Relaxed structures from a DFT study of Zr on Si's site at the 90° Shockley partial in Si (Fd-3m)

They can include metastable forms and reference structures, such as a clean host or a free molecule. Learned potentials proposed many of the starting structures, and made any amorphous part.

The defect in the dipole's cell (Si575Zr, charge -1, net moment 1 μB), relaxed in r2SCAN:
576
Lattice="18.8433 -18.9121 -0.0004 21.0148 18.9121 -0.0003 0 0 15.3992" pbc="T T T"
Si 16.568 -15.347 0.044
Si 16.465 -12.988 0.02
Si 23.087 -12.991 0.037
Si 18.678 -12.201 0.023
Si 25.258 -12.153 0.038
Si 11.931 -9.854 0.014
Si 25.23 -9.819 -0.002
Si 7.475 -6.662 0.037
Si 9.704 -5.792 0.035
Si 31.837 -2.923 0.043
Si 35.376 2.76 0.04
Si 30.741 3.374 0.026
Si 30.725 5.788 0.02
Si 26.231 6.663 -0.001
Si 32.955 6.66 0.022
Si 26.256 9.046 0.01
Si 28.495 9.851 0.021
Si 21.757 12.205 0.014
Si 17.349 12.993 0.006
Si 23.972 12.995 0.031
Si 17.264 15.344 0.031
Si 19.438 16.156 0.044
Si 21.011 -16.153 0.071
Si 9.695 -3.375 0.058
Si 5.072 -2.751 0.084
Si 37.993 -0.393 0.083
Si 2.49 0.401 0.132
Si 35.757 0.408 0.081
Si 8.647 2.9 0.124
Si 4.343 3.568 0.085
Si 23.877 15.355 0.06
Si 4.744 -0.394 0.225
Si 31.504 -0.626 0.263
Si 9.088 0.62 0.523
Si 29.404 -0.458 1.384
Si 11.354 0.629 1.426
Si 15.733 -0.396 1.706
Si 13.145 -3.476 1.823
Si 15.443 -2.743 1.829
Si 22.454 -0.394 1.822
Si 17.992 0.392 1.786
Si 18.282 2.741 1.832
Si 11.773 2.911 1.787
Si 13.986 3.601 1.811
Si 13.108 -13.013 1.947
Si 15.33 -12.206 1.941
Si 15.3 -9.837 1.915
Si 21.954 -9.839 1.921
Si 28.521 -9.785 1.881
Si 17.529 -9.054 1.912
Si 10.815 -9.031 1.942
Si 24.151 -9.025 1.918
Si 17.56 -6.691 1.878
Si 24.176 -6.679 1.89
Si 30.724 -6.737 1.895
Si 10.826 -6.626 1.948
Si 32.93 -5.994 1.928
Si 13.082 -5.857 1.873
Si 19.792 -5.902 1.881
Si 26.384 -5.891 1.873
Si 19.901 -3.543 1.85
Si 26.462 -3.546 1.869
Si 22.137 -2.741 1.861
Si 28.663 -2.729 1.885
Si 24.748 0.353 1.851
Si 25.008 2.708 1.881
Si 27.321 3.416 1.912
Si 20.52 3.544 1.856
Si 27.354 5.814 1.909
Si 14.049 5.942 1.851
Si 20.631 5.904 1.878
Si 29.604 6.617 1.942
Si 16.259 6.699 1.865
Si 22.866 6.692 1.895
Si 9.687 6.809 1.868
Si 16.284 9.041 1.891
Si 29.611 9.022 1.943
Si 22.899 9.056 1.916
Si 11.896 9.848 1.884
Si 18.481 9.847 1.905
Si 25.131 9.843 1.932
Si 18.449 12.2 1.928
Si 20.646 12.997 1.942
Si 17.707 -16.141 1.978
Si 19.901 -15.347 1.99
Si 19.794 -12.991 1.954
Si 21.991 -12.194 1.956
Si 6.319 -5.89 1.966
Si 32.9 -3.674 1.964
Si 6.246 -3.517 2.001
Si 35.026 -2.769 1.961
Si 8.466 -2.651 2.017
Si 34.764 -0.407 2.027
Si 39.062 0.413 2.011
Si 31.996 2.651 1.955
Si 5.439 2.769 2.022
Si 34.202 3.528 1.958
Si 7.567 3.665 2.036
Si 7.509 5.998 1.97
Si 25.107 12.214 1.954
Si 20.55 15.353 1.968
Si 22.744 16.149 1.989
Si 1.44 -0.4 2.053
Si 32.539 0.321 2.101
Si 5.803 0.42 2.184
Si 8.083 -0.313 2.378
Si 12.367 -0.305 3.421
Si 14.657 0.406 3.603
Si 12.021 -2.649 3.739
Si 19.083 -0.404 3.71
Si 21.342 0.397 3.732
Si 14.992 2.75 3.727
Si 10.771 3.762 3.736
Si 18.636 -9.849 3.842
Si 25.23 -9.814 3.848
Si 20.848 -9.061 3.842
Si 14.176 -9.044 3.836
Si 27.424 -9.028 3.808
Si 14.2 -6.666 3.803
Si 20.871 -6.71 3.811
Si 27.424 -6.704 3.805
Si 29.623 -5.966 3.812
Si 16.452 -5.901 3.798
Si 23.08 -5.918 3.813
Si 23.169 -3.579 3.79
Si 29.666 -3.635 3.81
Si 16.55 -3.539 3.76
Si 18.811 -2.754 3.77
Si 25.37 -2.796 3.79
Si 25.815 -0.516 3.765
Zr 28.588 -0.151 3.842
Si 28.499 2.592 3.828
Si 21.615 2.749 3.774
Si 17.216 3.537 3.756
Si 23.882 3.527 3.787
Si 17.323 5.894 3.789
Si 23.977 5.893 3.812
Si 10.778 6.068 3.779
Si 19.539 6.695 3.804
Si 26.234 6.656 3.823
Si 12.994 6.754 3.779
Si 26.259 9.041 3.848
Si 12.996 9.078 3.801
Si 19.572 9.053 3.829
Si 15.204 9.824 3.82
Si 21.788 9.846 3.842
Si 15.181 12.151 3.845
Si 21.011 -16.152 3.926
Si 16.568 -15.348 3.899
Si 16.464 -12.99 3.872
Si 23.087 -12.989 3.889
Si 18.676 -12.205 3.875
Si 25.258 -12.15 3.889
Si 11.94 -9.844 3.863
Si 7.475 -6.663 3.885
Si 9.704 -5.793 3.884
Si 9.694 -3.376 3.907
Si 31.834 -2.856 3.866
Si 5.071 -2.75 3.938
Si 31.356 -0.556 3.923
Si 38.025 -0.391 3.943
Si 35.805 0.415 3.937
Si 35.377 2.76 3.894
Si 30.779 3.402 3.866
Si 4.343 3.569 3.937
Si 30.752 5.804 3.863
Si 32.97 6.676 3.87
Si 28.495 9.85 3.867
Si 21.756 12.206 3.868
Si 17.354 12.991 3.856
Si 23.971 12.996 3.882
Si 17.273 15.341 3.881
Si 23.875 15.356 3.914
Si 19.445 16.156 3.897
Si 2.486 0.402 4.003
Si 8.646 2.899 3.973
Si 4.741 -0.394 4.086
Si 9.088 0.62 4.372
Si 11.355 0.63 5.274
Si 15.737 -0.396 5.55
Si 17.999 0.391 5.622
Si 24.659 0.365 5.622
Si 11.773 2.912 5.635
Si 28.52 -9.787 5.726
Si 17.556 -6.694 5.73
Si 24.169 -6.685 5.744
Si 30.725 -6.747 5.725
Si 13.083 -5.858 5.723
Si 19.787 -5.906 5.731
Si 26.377 -5.901 5.736
Si 26.446 -3.559 5.72
Si 13.146 -3.476 5.672
Si 19.892 -3.546 5.703
Si 28.652 -2.768 5.74
Si 15.445 -2.743 5.677
Si 22.125 -2.743 5.707
Si 22.396 -0.391 5.668
Si 18.284 2.739 5.677
Si 24.987 2.717 5.702
Si 20.522 3.542 5.696
Si 27.294 3.459 5.698
Si 13.987 3.6 5.658
Si 27.34 5.842 5.748
Si 14.05 5.941 5.697
Si 20.632 5.902 5.724
Si 16.259 6.701 5.717
Si 22.868 6.69 5.735
Si 9.687 6.807 5.716
Si 16.282 9.045 5.747
Si 11.897 9.841 5.723
Si 17.699 -16.146 5.835
Si 19.895 -15.352 5.844
Si 13.102 -13.019 5.798
Si 19.79 -12.995 5.807
Si 15.325 -12.211 5.793
Si 21.987 -12.198 5.809
Si 15.296 -9.841 5.766
Si 21.95 -9.843 5.772
Si 17.526 -9.057 5.763
Si 10.814 -9.032 5.79
Si 24.147 -9.031 5.771
Si 10.826 -6.626 5.797
Si 32.926 -5.99 5.761
Si 6.32 -5.892 5.815
Si 32.893 -3.667 5.773
Si 35.02 -2.769 5.802
Si 34.73 -0.411 5.831
Si 32.492 0.307 5.792
Si 31.984 2.648 5.798
Si 34.193 3.522 5.817
Si 7.51 5.997 5.819
Si 29.599 6.618 5.777
Si 29.611 9.023 5.789
Si 22.901 9.054 5.762
Si 18.479 9.849 5.757
Si 25.132 9.84 5.773
Si 18.444 12.203 5.784
Si 25.108 12.211 5.801
Si 20.643 12.998 5.796
Si 20.543 15.355 5.827
Si 22.739 16.149 5.845
Si 6.248 -3.518 5.851
Si 8.467 -2.651 5.867
Si 1.42 -0.402 5.925
Si 39.029 0.406 5.899
Si 5.441 2.768 5.873
Si 7.568 3.664 5.886
Si 5.809 0.42 6.037
Si 8.088 -0.313 6.229
Si 29.418 -0.522 6.261
Si 12.372 -0.305 7.269
Si 14.664 0.407 7.45
Si 16.445 -5.908 7.649
Si 29.65 -3.717 7.646
Si 16.543 -3.544 7.611
Si 23.186 -3.54 7.639
Si 18.802 -2.757 7.621
Si 25.406 -2.753 7.643
Si 12.024 -2.648 7.588
Si 31.384 -0.64 7.629
Si 19.059 -0.405 7.562
Si 25.625 -0.402 7.601
Si 21.306 0.402 7.583
Si 14.994 2.752 7.576
Si 21.605 2.751 7.621
Si 17.219 3.534 7.604
Si 23.872 3.532 7.622
Si 10.774 3.762 7.585
Si 17.325 5.89 7.637
Si 10.78 6.068 7.627
Si 12.997 6.751 7.625
Si 12.997 9.073 7.644
Si 16.455 -12.998 7.724
Si 23.085 -12.994 7.739
Si 18.669 -12.209 7.726
Si 25.256 -12.158 7.739
Si 11.926 -9.861 7.713
Si 18.635 -9.849 7.693
Si 25.225 -9.825 7.698
Si 14.164 -9.057 7.686
Si 20.849 -9.055 7.692
Si 27.421 -9.049 7.658
Si 7.476 -6.663 7.735
Si 14.193 -6.675 7.653
Si 20.876 -6.698 7.661
Si 27.418 -6.731 7.655
Si 29.628 -6.028 7.656
Si 23.088 -5.894 7.663
Si 9.705 -5.792 7.734
Si 31.815 -2.929 7.698
Si 27.844 0.38 7.686
Si 28.349 2.695 7.676
Si 35.354 2.747 7.75
Si 30.712 3.358 7.703
Si 30.711 5.778 7.706
Si 23.973 5.898 7.657
Si 32.943 6.65 7.717
Si 19.54 6.693 7.651
Si 26.226 6.673 7.669
Si 19.573 9.051 7.678
Si 26.254 9.052 7.697
Si 15.197 9.839 7.672
Si 21.789 9.843 7.69
Si 28.496 9.849 7.715
Si 15.164 12.174 7.699
Si 21.757 12.204 7.717
Si 17.341 12.999 7.709
Si 23.972 12.993 7.729
Si 17.247 15.351 7.738
Si 21.011 -16.155 7.777
Si 16.552 -15.359 7.753
Si 9.697 -3.375 7.757
Si 5.072 -2.752 7.787
Si 37.93 -0.399 7.815
Si 35.656 0.385 7.821
Si 8.649 2.899 7.823
Si 4.343 3.566 7.788
Si 23.877 15.353 7.763
Si 19.424 16.157 7.755
Si 4.746 -0.396 7.937
Si 2.492 0.4 7.856
Si 9.094 0.62 8.221
Si 11.36 0.631 9.123
Si 15.735 -0.396 9.405
Si 13.145 -3.476 9.523
Si 15.443 -2.743 9.529
Si 28.802 -0.556 9.549
Si 22.345 -0.387 9.526
Si 17.994 0.391 9.482
Si 24.579 0.416 9.521
Si 18.282 2.74 9.529
Si 11.776 2.913 9.485
Si 20.52 3.543 9.548
Si 13.989 3.603 9.509
Si 14.05 5.944 9.549
Si 13.074 -13.043 9.647
Si 15.305 -12.228 9.641
Si 15.286 -9.853 9.615
Si 21.944 -9.849 9.621
Si 28.519 -9.798 9.578
Si 17.518 -9.065 9.612
Si 10.813 -9.033 9.64
Si 24.139 -9.042 9.619
Si 30.729 -6.783 9.577
Si 17.55 -6.701 9.579
Si 24.155 -6.699 9.592
Si 10.826 -6.627 9.647
Si 32.906 -5.974 9.627
Si 13.082 -5.858 9.573
Si 19.782 -5.909 9.581
Si 26.36 -5.929 9.579
Si 26.426 -3.592 9.567
Si 19.887 -3.549 9.552
Si 28.64 -2.879 9.574
Si 22.12 -2.742 9.56
Si 31.902 2.638 9.649
Si 24.946 2.757 9.567
Si 27.24 3.521 9.589
Si 20.631 5.903 9.575
Si 27.322 5.888 9.609
Si 29.594 6.617 9.633
Si 16.26 6.7 9.564
Si 22.866 6.691 9.586
Si 9.687 6.799 9.566
Si 16.281 9.043 9.591
Si 29.61 9.024 9.64
Si 22.9 9.055 9.612
Si 11.901 9.814 9.573
Si 18.479 9.848 9.605
Si 25.13 9.845 9.624
Si 18.442 12.203 9.63
Si 20.642 12.995 9.643
Si 17.696 -16.149 9.681
Si 19.892 -15.355 9.692
Si 19.787 -12.999 9.656
Si 21.983 -12.203 9.657
Si 6.321 -5.892 9.665
Si 32.85 -3.639 9.663
Si 6.25 -3.519 9.7
Si 34.981 -2.757 9.661
Si 8.469 -2.651 9.716
Si 34.479 -0.428 9.713
Si 32.068 0.254 9.749
Si 39.016 0.402 9.728
Si 5.443 2.766 9.722
Si 34.148 3.489 9.661
Si 7.569 3.661 9.736
Si 7.509 5.992 9.669
Si 25.108 12.214 9.651
Si 20.541 15.352 9.672
Si 22.737 16.145 9.692
Si 1.412 -0.406 9.763
Si 5.815 0.419 9.885
Si 8.093 -0.313 10.078
Si 12.372 -0.304 11.121
Si 14.663 0.408 11.304
Si 12.023 -2.647 11.439
Si 19.058 -0.403 11.424
Si 25.604 -0.396 11.446
Si 27.829 0.367 11.406
Si 14.995 2.754 11.428
Si 10.775 3.761 11.436
Si 18.634 -9.85 11.542
Si 25.223 -9.828 11.548
Si 14.164 -9.057 11.536
Si 20.848 -9.056 11.541
Si 27.419 -9.053 11.507
Si 14.193 -6.674 11.503
Si 20.875 -6.698 11.511
Si 27.417 -6.736 11.503
Si 29.635 -6.063 11.5
Si 16.446 -5.907 11.499
Si 23.087 -5.895 11.513
Si 29.641 -3.765 11.496
Si 16.544 -3.543 11.462
Si 23.185 -3.541 11.489
Si 18.805 -2.756 11.474
Si 25.404 -2.751 11.486
Si 21.303 0.407 11.459
Si 28.345 2.686 11.509
Si 21.596 2.757 11.481
Si 17.22 3.535 11.457
Si 23.856 3.55 11.498
Si 17.325 5.892 11.487
Si 23.965 5.912 11.518
Si 10.78 6.066 11.48
Si 19.541 6.692 11.504
Si 26.215 6.694 11.534
Si 12.996 6.752 11.481
Si 12.996 9.074 11.505
Si 19.573 9.05 11.527
Si 15.199 9.831 11.517
Si 21.79 9.84 11.542
Si 15.167 12.162 11.54
Si 21.012 -16.156 11.622
Si 16.546 -15.36 11.594
Si 16.451 -13 11.57
Si 23.085 -12.995 11.588
Si 18.667 -12.21 11.573
Si 25.256 -12.16 11.588
Si 11.925 -9.86 11.563
Si 7.477 -6.662 11.585
Si 9.706 -5.792 11.584
Si 9.697 -3.375 11.607
Si 31.766 -2.885 11.606
Si 5.073 -2.753 11.635
Si 37.91 -0.401 11.627
Si 35.625 0.381 11.616
Si 35.345 2.746 11.587
Si 30.705 3.363 11.574
Si 4.343 3.565 11.635
Si 30.707 5.783 11.569
Si 32.941 6.65 11.571
Si 26.25 9.066 11.553
Si 28.495 9.851 11.568
Si 21.757 12.201 11.565
Si 17.34 13 11.554
Si 23.973 12.991 11.581
Si 17.245 15.354 11.581
Si 23.878 15.351 11.611
Si 19.422 16.157 11.594
Si 2.493 0.399 11.69
Si 8.649 2.898 11.673
Si 4.747 -0.397 11.78
Si 31.227 -0.61 11.869
Si 9.095 0.62 12.072
Si 11.359 0.631 12.975
Si 29.046 -0.605 13.072
Si 15.734 -0.396 13.259
Si 17.994 0.392 13.341
Si 11.775 2.913 13.336
Si 28.52 -9.793 13.43
Si 30.726 -6.761 13.445
Si 17.556 -6.695 13.429
Si 24.162 -6.694 13.44
Si 13.082 -5.858 13.423
Si 19.787 -5.904 13.432
Si 26.368 -5.923 13.425
Si 26.433 -3.586 13.411
Si 13.145 -3.476 13.373
Si 19.894 -3.546 13.404
Si 28.646 -2.887 13.397
Si 15.443 -2.743 13.379
Si 22.129 -2.74 13.414
Si 22.373 -0.387 13.391
Si 24.619 0.409 13.4
Si 18.283 2.74 13.384
Si 24.958 2.754 13.422
Si 20.521 3.543 13.412
Si 27.253 3.515 13.437
Si 13.988 3.603 13.361
Si 14.049 5.944 13.402
Si 20.631 5.902 13.43
Si 16.259 6.701 13.414
Si 9.688 6.803 13.417
Si 16.282 9.044 13.441
Si 11.898 9.831 13.435
Si 17.697 -16.147 13.522
Si 19.894 -15.353 13.536
Si 13.094 -13.021 13.497
Si 19.788 -12.997 13.502
Si 15.32 -12.213 13.491
Si 21.985 -12.201 13.505
Si 15.294 -9.843 13.465
Si 21.947 -9.846 13.47
Si 17.525 -9.058 13.462
Si 10.814 -9.031 13.491
Si 24.142 -9.038 13.468
Si 10.826 -6.626 13.497
Si 32.922 -5.995 13.469
Si 6.321 -5.892 13.515
Si 32.876 -3.67 13.499
Si 6.25 -3.519 13.549
Si 35.001 -2.766 13.515
Si 39.018 0.404 13.545
Si 31.959 2.663 13.513
Si 34.183 3.52 13.511
Si 27.327 5.883 13.456
Si 7.51 5.994 13.519
Si 29.595 6.623 13.492
Si 22.866 6.69 13.451
Si 29.61 9.027 13.493
Si 22.9 9.054 13.469
Si 18.479 9.849 13.453
Si 25.131 9.843 13.486
Si 18.443 12.203 13.475
Si 25.108 12.213 13.505
Si 20.642 12.997 13.49
Si 20.543 15.354 13.515
Si 22.739 16.147 13.536
Si 8.468 -2.652 13.566
Si 1.414 -0.404 13.593
Si 34.645 -0.414 13.595
Si 5.442 2.767 13.571
Si 7.569 3.663 13.585
Si 32.372 0.317 13.673
Si 5.814 0.42 13.731
Si 8.09 -0.313 13.927
Si 12.368 -0.305 14.972
Si 28.089 0.322 15.06
Si 14.658 0.407 15.155
Si 16.448 -5.905 15.349
Si 16.546 -3.542 15.311
Si 23.208 -3.529 15.339
Si 18.806 -2.755 15.324
Si 25.434 -2.737 15.332
Si 12.022 -2.648 15.289
Si 19.071 -0.404 15.278
Si 25.784 -0.396 15.261
Si 21.324 0.399 15.32
Si 21.612 2.75 15.337
Si 28.401 2.665 15.325
Si 14.992 2.752 15.278
Si 17.216 3.536 15.307
Si 10.773 3.762 15.287
Si 17.323 5.892 15.337
Si 10.779 6.068 15.331
Si 12.994 6.755 15.333
Si 18.642 -9.842 15.391
Si 14.169 -9.051 15.386
Si 20.856 -9.048 15.391
Si 27.426 -9.038 15.357
Si 14.195 -6.671 15.352
Si 20.886 -6.69 15.361
Si 27.428 -6.717 15.354
Si 29.632 -5.989 15.365
Si 23.101 -5.885 15.361
Si 29.654 -3.667 15.372
Si 23.881 3.527 15.367
Si 23.976 5.894 15.376
Si 19.539 6.694 15.354
Si 12.995 9.079 15.359
Si 19.572 9.053 15.377
Si 15.201 9.831 15.369
Si 21.788 9.845 15.392
Si 15.174 12.161 15.395
